DFT results

beta-quartz SiO2, temperature: 300 by PET-OMAD, anharmonic (SCPH), on a structure that the potential relaxed and DFT didn't => minimum static SCPH frequency in the supercell at room temperature with a machine-learning interatomic potential -47 cm⁻¹, static-limit frequency of the lowest-lying mode that doubles the unit cell, from SCPH at room temperature with a machine-learned force field -25 cm⁻¹, anharmonicity score σ^A with quantum zero-point fluctuations at room temperature from SCPH using an MLIP 0.23, onset temperature of phonon stability (SCPH, ML potential) 1140 K, degree of anharmonicity σ at room temperature from SCPH with a machine-learning interatomic potential, neglecting zero-point vibrations 0.25